DFT (PBEsol) gives wurtzite ZnTe (-3% strain applied along the [0001] axis) a lowest zone-center optical phonon frequency (negative if imaginary) of 35.57 cm⁻¹.

MEAM (force field) gives rock-salt TiN [Fm-3m] (+1.5% uniaxial strain along [001]) a lowest zone-center optical phonon frequency (negative if imaginary) of 422.9 cm⁻¹.